According to DLPNO-CCSD(T)/CBS//B3LYP-D4 plus ωB97M-V/SMD solvation, Si-O bond breaking by HF2⁻(aq) in SiO2 modeled as a Si(OH)2F-OSiH3 cluster (microsolvated by 3 extra waters, 1 mol/L etchant, associative route) (remark: this method missed its lab check) has an activation free energy at 25 °C (largest rise from the reactants or any earlier minimum) of 41.4 kJ/mol and a common logarithm of the transition-state theory (TST) rate per bond per second in 1 molar etchant at 25 °C of 5.5.

At the LC-ωPBE-D3(BJ)/SMD//B3LYP-D4 level, the aqueous oxidation of the Si-Si bond of Si(SiH3)(NH2)(OH)-SiH3 (a cluster model of silicon with nitrogen) by peracetic acid (3 further explicit waters, etchant at 1 mol/L, multistep oxidation) (remark: this method missed its lab check) shows an activation free energy at 25 °C (largest rise from the reactants or any earlier minimum) of 53.3 kJ/mol and a common logarithm of the transition-state theory (TST) rate per bond per second in 1 molar etchant at 25 °C of 3.5.

At the ωB97M-V/C-PCM//B3LYP-D4 level, HF-mediated Ge–Si bond scission in the SiGe model cluster GeH(SiH3)(OH)-SiH3 in water (microsolvated by 3 extra waters, 1 mol/L etchant, associative route) (remark: this method missed its lab check; ωB97M-V's barriers for Ge and SiGe are far above those from measured etch rates) shows an activation free energy at 25 °C (largest rise from the reactants or any earlier minimum) of 164.0 kJ/mol and a common logarithm of the transition-state theory (TST) rate per bond per second in 1 molar etchant at 25 °C of -15.9.

At the ωB97M-V/C-PCM//B3LYP-D4 level, the reaction in which peroxyacetic acid oxidizes the Si–Ge bond of Si(OSiH3)(GeH3)2-GeH3, a molecular model of SiGe underneath its native oxide, in water (alternative path (not the lowest found) via multi-step oxidation, 3 extra explicit waters, 1 M etchant) (remark: this method missed its lab check; ωB97M-V's barriers for Ge and SiGe are far above those from measured etch rates) shows an activation free energy at 25 °C (largest rise from the reactants or any earlier minimum) of 119.8 kJ/mol.

At the DLPNO-CCSD(T)/CBS//B3LYP-D4 plus ωB97M-V/SMD solvation level, the oxidation of the Si–Ge bond in the SiGe cluster model Si(GeH3)(OH)2-GeH3 by H2O2 in aqueous solution (extra explicit H2O: 3, etchant: 1 mol/L, reaction type: multistep oxidation) (remark: this method missed its lab check; ωB97M-V's barriers for Ge and SiGe are far above those from measured etch rates) shows an activation free energy at 25 °C (largest rise from the reactants or any earlier minimum) of 97.4 kJ/mol and a common logarithm of the transition-state theory (TST) rate per bond per second in 1 molar etchant at 25 °C of -4.3.

At the PBE0-D3(BJ)/SMD//B3LYP-D4 level, the F⁻-induced scission of the Y–O bond of Y(OH)2(H2O)-OSi(OH)3 (a model cluster for Y silicate) in water (3 extra explicit H2O, [etchant] = 1 M, incoming ligand coordinates to the metal first) (remark: this method missed its lab check; rough, as its top isn't a saddle; the metal has fewer neighbors than in many solids, so may react far more easily than its film; the metal may hold too few waters; ωB97M-V's barriers on metals are below measured ones; forms with a further bridge, which can be much lower, were left out) shows an activation free energy at 25 °C (largest rise from the reactants or any earlier minimum) of 29.7 kJ/mol and a common logarithm of the transition-state theory (TST) rate per bond per second in 1 molar etchant at 25 °C of 7.6.

At the ωB97M-V/C-PCM//B3LYP-D4 level, the aqueous cleavage of the Si-O bond of Si(OSi(OH)3)2F-OSi(OH)3 (a cluster model of SiO2) by acid hydrolysis with H3O⁺ (microsolvated by 3 extra waters, 1 mol/L etchant, associative route) (remark: this method missed its lab check; probably too high, as the hydronium must stay beside the bond) shows an activation free energy at 25 °C (largest rise from the reactants or any earlier minimum) of 92.1 kJ/mol and a common logarithm of the transition-state theory (TST) rate per bond per second in 1 molar etchant at 25 °C of -3.3.

According to PBE0-D3(BJ)/SMD//B3LYP-D4, the aqueous cleavage of the Ge-Si bond of Ge(SiH3)(OH)2-SiH3 (a cluster model of SiGe) by HF (3 further explicit waters, etchant at 1 mol/L, associative path) (remark: this method missed its lab check; ωB97M-V's barriers for Ge and SiGe are far above those from measured etch rates) has an activation free energy at 25 °C (largest rise from the reactants or any earlier minimum) of 145.5 kJ/mol and a common logarithm of the transition-state theory (TST) rate per bond per second in 1 molar etchant at 25 °C of -12.7.